Calculated properties

Task: estimate the PBE0-D3(BJ)//ωB97X-D3(BJ) result for the gas-phase dissociative ionization e⁻ + PHMe2 → PMe2 + H⁺ + 2 e⁻ (remark: not checked against measurements).
Answer: thermodynamic threshold (T = 0 K) 16.87 eV

Q: What does PW6B95-D3(BJ)//ωB97X-D3(BJ) give for the gas-phase reaction Ru(C2H5)Cp(CO)2 + Si(NH2)4 → Ru(NH2)Cp(CO)2 + Si(NH2)3(CH2CH3) (second reactant: a molecular model of an amino group; surface modeled: silicon nitride) (remark: not checked against measurements)?
A: The ΔH of reaction at 298 K is 101.6 kJ mol⁻¹.

Task: estimate the r2SCAN+rVV10 result for Ti-doped polar orthorhombic HfO$_2$ (Pca2₁) with Ti on 6.25% of cation sites ((001) film, biaxial strain ε = +2%, one quasi-random cation arrangement in a Hf$_{30}$Ti$_2$O$_{64}$ cell).
Answer: mean atomic charge of Ti from Bader analysis 2.36 e, mean atomic charge of Hf from Bader analysis 2.74 e and mean atomic charge of O from Bader analysis -1.36 e

Task: estimate the PBEsol (partly with r2SCAN force constants) + T-matrix and Boltzmann transport result for substitutional silver (Ag$_{C}$) in cubic diamond (C) (charge q = 0, 2S = 3, n$_{def}$ = 1×10²⁰ cm⁻³) (remark: the same calculation in r2SCAN missed its lab check; leaves out scattering by the defect's spin or reorientation; from a small supercell, whose images affect the defect strongly).
Answer: mean phonon scattering rate at 4 THz due solely to defect-induced IFC changes 0.33 ns⁻¹, mean phonon scattering rate at 6 THz due solely to defect-induced IFC changes 1.8 ns⁻¹, mean phonon scattering rate at 8 THz due solely to defect-induced IFC changes 7.6 ns⁻¹, mean phonon scattering rate at 12 THz due solely to defect-induced IFC changes 240 ns⁻¹, mean phonon scattering rate at 16 THz due solely to defect-induced IFC changes 130 ns⁻¹ and mean phonon scattering rate at 24 THz due solely to defect-induced IFC changes 95 ns⁻¹

Q: What does r2SCAN+rVV10 give for a free-standing (001) film of 6 cation layers cut from polar orthorhombic (Pca21) Hf0.5Zr0.5O2 (polar axis c, Hf and Zr in alternate planes, at +3% biaxial strain, with 1 × (OH⁻ added on the positive face and H⁺ added on the negative face) per 28 Å² cell) (remark: not checked against measurements)?
A: The effective coordination number (ECoN) of cation layer 1 from the positive polar face is 5.4, the effective coordination number (ECoN) of cation layer 2 from the positive polar face is 6.8, the effective coordination number (ECoN) of cation layer 3 from the positive polar face is 6.6, the effective coordination number (ECoN) of cation layer 4 from the positive polar face is 6.7, the effective coordination number (ECoN) of cation layer 5 from the positive polar face is 6.0 and the effective coordination number (ECoN) of cation layer 6 from the positive polar face is 5.5.

Q: What does r2SCAN+rVV10 give for one Co atom on free-standing pristine hexagonal bilayer SiO2 (where it lands, in a periodic sheet of 84 atoms)?
A: The E$_{HOMO}$ − E$_{vac}$ (atom side) is -4.53 eV and the E$_{LUMO}$ − E$_{vac}$ (atom side) is -3.50 eV.

Task: estimate the PBE0-D3(BJ)//ωB97X-D3(BJ) result for the gas-phase reaction e + GaClI$_2$ → GaI$_2$ + Cl⁺ + 2e (remark: not checked against measurements).
Answer: thermodynamic threshold (T = 0 K) 16.88 eV

Q: What does r2SCAN + T-matrix and Boltzmann transport give for a carbon-on-boron substitution (C$_{B}$) in cubic BAs (defects of charge +1, ignoring scattering from mobile carriers) (remark: this method missed its lab check on dopants that give free carriers)?
A: The lattice contribution to the thermal conductivity at room temperature with 1 × 10¹⁷ defects per cm³ is 1450 W/mK, the lattice thermal conductivity (LTC) with 1 × 10^18 defects/cm^3 at room temperature is 1430 W/mK, the lattice thermal conductivity κ$_l$ (300 K, 1e19 defects/cm³) is 1280 W/mK, the lattice thermal conductivity at room temperature for a defect concentration of 1 × 10²⁰ cm⁻³ is 687 W/mK and the k$_L$ (300 K, defect conc. 1e21 cm⁻³) is 219 W/mK.

Task: estimate the r2SCAN+rVV10 on rev-vdW-DF2 geometries result for an ordered monolayer of the thiol C4H10S (R-SH → RS* + ½ H2, R = butyl) on bare Ni(111) (remark: not checked against measurements; a small difference, which magnifies errors).
Answer: differential reaction energy per molecule from 3.85 to 4.81 molecules/nm² (negative = favorable) -2.0 eV and differential reaction energy per molecule from 4.81 to 5.50 molecules/nm² (negative = favorable) -2.1 eV

Q: What does RPBE//r2SCAN+rVV10 give for a neutral Al atom on Ga's site in β phase of the clean GaAs(001)-c(4×4) surface (1.28 nm² surface cell) (remark: r2SCAN+rVV10 missed its lab check)?
A: The segregation energy from the ninth atomic layer to the third atomic layer (negative if favourable) is 0.06 eV, the segregation energy from the ninth atomic layer to the fifth atomic layer (negative if favourable) is 0.00 eV and the segregation energy from the ninth atomic layer to the seventh atomic layer (negative if favourable) is 0.00 eV.

Task: estimate the PBE0-D3(BJ)//ωB97X-D3(BJ) result for the electron-attachment-induced cleavage of vapor-phase InCl(OH$_2$) into neutral In(OH$_2$) and the atomic chlorine anion (remark: not checked against measurements).
Answer: thermodynamic threshold (T = 0 K) 1.07 eV

Q: What does HSE06-D3(BJ)//r2SCAN+rVV10 give for the reaction O-H* + SiH3(nBu) → O-SiH2(nBu)* + H2 (SiH3(nBu) = butylsilane) on a-Al$_2$O$_3$ (7.2 OH/nm²) (1.11 nm² supercell) (remark: r2SCAN+rVV10 missed its lab check on barriers; a higher saddle may lie on the way; one patch of a glass that a learned potential made; the slab has a lower form)?
A: The E$_{TS}$ − E(separated reactants) is -0.01 eV.